First-principles data

Crystal  Symmetry  Case  Method  Remark  CBM effective mass [mₑ]  experimental value
LiCs2SbI6  Fm-3m  -  r2SCAN meta-GGA  -  0.36  -
YAg3Br6  Fm-3m  -  r2SCAN meta-GGA  -  0.37  -
Te6O11Br2  Cmcm  +4.5% shear strain between [001] and [010]  r2SCAN meta-GGA  -  1.01  -
SnZrPb2O6  Amm2  -  DFT (PBEsol)  -  0.33  -
SnHgCaSe3  P-6  -  DFT (PBE)  doubtful  1.18  -
W4S7Se  P3m1  -  DFT (PBE)  -  0.54  -
InSc5Y2N8  C222  -  DFT-LDA  -  0.21  -
GeSi3C4  Cm  -  DFT (PBE)  -  0.36  -
ZnSnO2  Cmc21  -  rev-vdW-DF2  -  0.23  -
AsF5  P63/mmc  -  r²SCAN+D3(BJ)  -  0.82  -
YGaBN3  P3m1  -  DFT (PBEsol)  -  0.24  -
PdRbCsBr5Cl  Imm2  -  DFT-LDA  doubtful  0.53  -
Zn3Mg2O5  Imm2  -  DFT (PBEsol)  -  0.24  -
AlInCdO4  R3m  +2% uniaxial strain along [11-20]  r²SCAN+D4  doubtful: the differences between the cells may be largely numerical noise or rounding  0.26  -
HfCs2Cl6  Fm-3m  +3% biaxial strain in the (110) plane, other dimensions held  DFT (PBEsol)  doubtful  1.97  -
YScGaN3  Imm2  -  DFT-LDA  -  0.34  -
La2O2Se  P-3m1  -1% uniaxial strain along [0001]  TPSS  -  0.87  -
GaLuO3  Cm  -  SCAN  -  0.41  -
wurtzite BP  -  -  WC  -  0.34  BP (zincblende, F-43m): electron mass 0.67 m_e (300 K)
Sn3S4Se2  -  two-dimensional crystal, +1.5% biaxial strain in its plane  DFT (PBEsol)  doubtful  0.35  -
Ba3HfSn2O9  Cmmm  -  PBEsol+U  -  0.28  -
TaLuCa2O6  P4/mmm  -  rev-vdW-DF2  doubtful  0.46  -
ScGa2AlN4  P-42m  -0.5% biaxial strain in the (001) plane  DFT (PBE)  -  0.28  -
PbTeO3  P21/m  +2% uniaxial strain along [010], other dimensions held  r2SCAN meta-GGA  -  1.46  -
GaIn3P4  R3m  -2.4% biaxial strain in the (0001) plane, other dimensions held  LAK  -  0.16  -
Ge2SiN4  Cc  +2.25% shear strain between [010] and [001]  optB88-vdW  -  0.31  -
PbCsBrCl2 perovskite  P4/mmm  +2.25% uniaxial strain along [001]  r2SCAN meta-GGA  -  0.24  -
ilmenite KSbO3  -  -  DFT (PBEsol)  -  0.44  -
α-quartz SiO2  P3121  -1.5% biaxial strain in the (0001) plane, other dimensions held  DFT (PBE)  -  0.49  SiO2 (amorphous): electron mass 0.5 m_e (film, tunnelling effective mass, thermally grown thin oxide, Fowler-Nordheim tunnelling)
Sc2B3N5  C2  -  DFT (PBEsol)  doubtful  1.38  -
Mo4S3Se2Te3  Pm  +3% biaxial strain in the (001) plane, other dimensions held  PBE+D3(BJ)  doubtful  0.63  -
AuAgS  Cmcm  -  PBE+D3(BJ)  -  0.11  -